* zinc-blende GaAs [F-43m], C on As's site next to a vacancy of As, net spin 0 μB at charge 0 and 1 μB at charge -1, in a metastable form at charge 0: HISS (remark: one charge is never the lowest (negative U); such values missed their lab check) relaxation energy (charge 0, from the geometry of charge -1) 0.43 eV, Huang Rhys factor (charge 0, from the geometry of charge -1) 33, effective phonon energy (charge 0, along the 0/-1 configuration coordinate) 13 meV, relaxation energy (charge -1, from the geometry of charge 0) 0.47 eV, Huang Rhys factor (charge -1, from the geometry of charge 0) 34, effective phonon energy (charge -1, along the 0/-1 configuration coordinate) 14 meV
* ferroelectric Pca2_1 Hf₀.₅Zr₀.₅O₂(111) film sandwiched between Ru(0001) electrodes under short-circuit conditions, 6 cation planes thick, ordered alloy, hcp Ru strained to the oxide's in-plane lattice, abrupt single-domain model, P relative to fluorite (cubic), top Ru electrode with its interface plane replaced by Ta, P toward the top interface: r2SCAN+rVV10 (remark: not checked against measurements; the film became distorted at an interface) shift of the top interface's electron barrier from the unmodified interface's -0.82 eV
* OH-terminated amorphous SiO₂ (4.1 OH nm⁻²), band of the twist of CH2 bonded to C and N (mixed with the twist of CH2 bonded to two C; rock of CH2 bonded to C and N; the lower in wavenumber of 2 such; one mode per cell) at the reacting site after the step O-H* + SiMe3(NC4H8) → O-SiMe2(NC4H8)* + CH4, 1.5 nm² supercell: rev-vdW-DF2 (remark: such values missed their lab check in r2SCAN+rVV10; one small patch, and a learned potential made the glass; the product may have lower forms) harmonic wavenumber 1163 cm-1
* β-Si3N4(0001) with 6.0 NH2 and 6.0 NH per nm², etch step (*N)TiF3 + HCl(g) → *NH + TiClF3(g) (HCl breaking the last Ti-N back bond; once the site has reacted with 2 HF; Ti in place of the reacting Si atom; the site also has a dative bond to *NH; the site also has a dative bond to *NH2), 1.50 nm² cell: RPBE//r2SCAN+rVV10 (remark: r2SCAN+rVV10 missed its lab check on barriers; a higher saddle may lie on the way; a lower path may exist; a proton is already shared or passed in the adsorbed state; the reference surface relaxed to a lower form) activation barrier (from the adsorbed state) 3.80 eV
* O vacancy with added 2 F near the interface of SiO2 on Si0.75Ge0.25(001) strained to Si, 0.3 Å from interface 1 on the Si₀.₇₅Ge₀.₂₅ side: DFT (r2SCAN) (remark: one site in one model; includes a wider rearrangement of the stack; not checked against measurements) binding energy (positive if bound) relative to 2 free F atoms (charge 0 before and after) 10.28 eV, binding energy (positive if bound) relative to 2 free F atoms (Fermi level at the VBM of Si0.75Ge0.25) 10.28 eV, binding energy (positive if bound) relative to 2 free F atoms (Fermi level at mid-gap of Si0.75Ge0.25) 10.28 eV, binding energy (positive if bound) relative to 2 free F atoms (Fermi level at the CBM of Si0.75Ge0.25) 10.28 eV
* amorphous mixed oxide of indium, gallium and zinc in the atomic proportions 1:4:1, O atom (bonded to 3 Ga; 3.00 Å from the defect) at interstitial H (charge +1; as a hydroxyl; nearest metals Ga at 2.5 Å, Ga at 2.5 Å, Ga at 2.8 Å, Ga at 2.8 Å and In at 3.0 Å): DFT (r2SCAN) (remark: such values missed their lab check; a learned potential made the glass) quadrupole coupling C_Q of ¹⁷O -4.83 MHz, field-gradient asymmetry η 0.77
* clean (0001) surface of ruthenium, band of the symmetric N-C stretch of CH3 bonded to N (4 modes per cell) at the reacting site after the step Hf(NMe2)4 → Hf(NMe2)3* + NMe2*, 1.0 nm² supercell: rev-vdW-DF2 (remark: the product may have lower forms) mean length of the stretching bonds 1.465 Å
* 4H-SiC, Ga_Si-O_C associate, 4H polytype, charge +1, on the Si site with 4 C at 1.89 to 1.90 Å and the C site with 4 Si at 1.88 to 1.90 Å, atom: C with 3 Si at 1.85 to 1.88 Å and 1 Ga at 1.94 Å, 1.9 Å from the defect: HSE06 ΔSCF on r2SCAN geometries (remark: such values missed their lab check) core-level C 1s binding-energy shift (relative to the same site in the perfect crystal) 0.04 eV, core-level C 1s binding-energy shift (relative to the mean over C's sites in the perfect crystal) 0.07 eV